Computed values

Ca₂Cu₃ZnGa₄ (P4̄m2, No. 115), Ge at the Ga position (site 3 of 3), substitution level 1/16 by PBEsol => average DOS within approximately ±0.4 eV of the Fermi level 0.410 states/eV per atom
CaGe2 (P-3m1), neutral Ca vacancy (8-fold site), 36-atom cell by PBEsol => average DOS within approximately ±0.4 eV of the Fermi level 0.174 states/eV per atom
CaCoCuGe₂ (I4̄m2, No. 119) by r2SCAN => average DOS within approximately ±0.4 eV of the Fermi level 0.443 states/eV per atom, spin polarization near E_F -15.28 %, maximum spin magnetic moment on a single atom 1.387 μB
NbIrNiZn (I4̄m2, No. 119), Pt at the Ni position, substitution level 1/8 by HSE06 (remark: doubtful: the average over energy may be far from the value at the Fermi level itself, and can even change the other way) => average DOS within approximately ±0.4 eV of the Fermi level 0.271 states/eV per atom
Co2Ni8Zn (C2/m) by PBEsol => average DOS within approximately ±0.4 eV of the Fermi level 1.198 states/eV per atom, spin polarization near E_F -59.81 %, Voigt–Reuss–Hill shear modulus 104.1 GPa, isotropic Young's modulus in the Voigt–Reuss–Hill (VRH) scheme 269.7 GPa, maximum spin magnetic moment on a single atom 1.746 μB, Poisson's ratio (Voigt–Reuss–Hill average) 0.295
YSc2ZrSb2 (I4mm) by PBEsol => average DOS within approximately ±0.4 eV of the Fermi level 1.042 states/eV per atom
Rb₂WClI₅ (I4mm, No. 107) by mBEEF => average DOS within approximately ±0.4 eV of the Fermi level 0.837 states/eV per atom
LaY₂Pd₉ (P4/mmm, No. 123), Ni at the Pd position (site 2 of 4), substitution level 1/18 by r2SCAN+rVV10 => average DOS within approximately ±0.4 eV of the Fermi level 0.356 states/eV per atom, spin polarization near E_F -20.79 %
Ca2IrRhO6 (C2/m) by rSCAN => average DOS within approximately ±0.4 eV of the Fermi level 0.558 states/eV per atom, maximum spin magnetic moment on a single atom 0.000 μB
MnFe2Pt2Ni5 (P4/mmm), Cu substituting for Ni (next to 4 Fe, 4 Ni and 4 Pt), 20% Cu by vdW-DF2 => average DOS within approximately ±0.4 eV of the Fermi level 1.235 states/eV per atom, spin polarization near E_F -12.79 %, total spin magnetic moment of the cell 7.776 μB, maximum spin magnetic moment on a single atom 2.585 μB
TiCu₆GeSe₈ (I4̄m2, No. 119) by PBEsol => average DOS within approximately ±0.4 eV of the Fermi level 0.528 states/eV per atom
MoCu₃Se₄ (P4̄3m, No. 215), neutral Se-on-Mo antisite, 32 atoms per supercell by optB88-vdW => average DOS within approximately ±0.4 eV of the Fermi level 0.647 states/eV per atom